SrCs4Cl6 [#167]; r2SCAN+rVV10 shifted to the HSE06 gap; RI (long-wavelength limit) 1.61; electronic contribution to the dielectric constant 2.59; RI at 589 nm 1.63; static electronic birefringence 0.009; birefringence value (Δn) at λ = 589 nm 0.010; Abbe's number 49
Zr2NiZn [P4/mmm]; r²SCAN; stiffness coefficient c11 166 GPa; stiffness coefficient c12 100 GPa; stiffness coefficient c13 102 GPa; stiffness coefficient c33 151 GPa; stiffness coefficient c44 46.8 GPa; stiffness coefficient c66 50.5 GPa